First-principles data

compound, system, method, remark, result
gaseous SI, -, PBE0-D3(BJ), spin-orbit coupling is treated only roughly, "S-L bond length (L bound through I) 2.298 Å; IAO atomic charge at the S centre -0.20 e; q_Bader(S), central atom -0.20 e"
gaseous SI2, name: sulfur diiodide, ωB97X-D3(BJ), -, center–ligand internuclear distance R(S–I) 2.354 Å; ∠I–S–I 103 °